Calculated properties

[WC] Zn2SO (space group P-4m2) (remark: doubtful: the cell and its end members may not have kept one structure): enthalpy of mixing ΔH_mix from the F-43m end members ZnS and ZnO = 97.05 meV/atom